fluorite calcium difluoride, Cr_i center by DD-RSH-CAM => distance from the Cr atom to its nearest neighbour, F (charge +4) 1.93 Å, distance from the Cr atom to its nearest neighbour, F (charge +3) 1.90 Å, distance from the Cr atom to its nearest neighbour, F (charge +2) 2.01 Å, distance from the Cr atom to its nearest neighbour, F (charge +1) 2.33 Å, distance from the Cr atom to its nearest neighbour, F (charge -1) 2.30 Å, distance from the Cr atom to its nearest neighbour, F (charge -3) 2.41 Å